Calculated properties

| compound | symmetry | system | functional | remark | result |
|---|---|---|---|---|---|
| Pd8AuIn2 | Immm | (001) surface, 18.0 Å film | r2SCAN | - | work function φ 4.7 eV |
| cubic Sc3TiCo16Au4 | P-43m, cubic | - | r2SCAN | doubtful | atomic volume 13 A^3/atom |
| tetragonal Ni15Sn4Sb | P4/mmm, tetragonal | Bi-for-Sn substitution (site 1 of 2), 25% Bi doping | HISS | doubtful: the average over energy may be far from the value at the Fermi level itself, and can even change the other way | density of electronic states g(E) within roughly 0.4 eV on either side of the Fermi level 0.303 states/eV per atom |
| orthorhombic Ga5AlP4Sb2 | Pmm2, orthorhombic | N-for-P substitution (next to 4 Ga), substituted fraction x = 1/8 | DD-RSH-CAM | doubtful | calculated energy gap between occupied and unoccupied states 0.124 eV |
| monoclinic Sn2Ge3Si7 | Cm, monoclinic | Al-for-Ge substitution (next to 2 Ge and 2 Si), substituted fraction x = 1/9 | vdW-DF3-opt2 | - | calculated largest gap near E_F 0.211 eV; calculated energy gap between occupied and unoccupied states 0.000 eV |
| orthorhombic K2AgSb | Cmcm, orthorhombic | Se-for-Sb substitution, 8.33% Se doping | LDA | - | calculated largest gap near E_F 1.039 eV; calculated energy gap between occupied and unoccupied states 0.000 eV |
| tetragonal Cu3In | I4/mmm, tetragonal | (100)-oriented surface, 3.8 Å slab | HSE06 | - | work function φ 4.1 eV |
| tetragonal Sr2Ti2AsSbOF2 | I4mm, tetragonal | (100)-oriented surface, 8.1 Å slab | PBEsol | - | density of electronic states g(E) within roughly 0.2 eV on either side of the Fermi level 0.426 states/eV per atom |